{"formula": "YbVO4", "sg": "I41/amd", "xc": "r2SCAN+D3", "net moment [μB per atom]": 0.17}